Simulation summary

Formula; Case; Theory; Remark; Transition level above valence band of 4H-SiC (+1/0) [eV]
C_i near the SiO2/4H-SiC(11-20) interface; 0.9 Å from interface 1 in the amorphous SiO2 layer, with 1 C and 2 Si nearest neighbors at charge +2 versus 1 C and 2 Si at charge -2; HISS; "one site in one model; includes a wider rearrangement of the stack; the same calculation in HSE06 missed its lab check"; 1.43